Computed values

| formula | case | method | remark | lowest-energy charge state throughout the monolayer WSe2 gap [e] |
|---|---|---|---|---|
| an O vacancy near the interface of amorphous HfO2 on monolayer WSe2 | 3.5 Å into the amorphous HfO2 from interface 2, at a site bonded to 4 Hf | HISS | one site in one model; shallow levels aren't counted; a lower structure may be missing | 2 |
| two-Al-backed O dangling-bond trap near the amorphous Al2O3/single-layer WSe2 interface | at a depth of 1.3 Å in amorphous Al2O3 from interface 1 | HISS | one site in one model; shallow levels aren't counted; a metastable neutral radical may be missing | -1 |